Computed values

PET-MAD-S 1.6 (machine-learned potential) run on Ca6Zn5Sn [Immm] finished: cell volume per atom = 25 A^3/atom
PBEsol run on Sr8Bi3SbO2 [Amm2] finished: cell volume per atom = 31 A^3/atom
r²SCAN run on Hf2TiSi2 [P4/mbm] finished: cell volume per atom = 17 A^3/atom
PBEsol run on Cu3In [P6_3/mmc] finished: cell volume per atom = 14 A^3/atom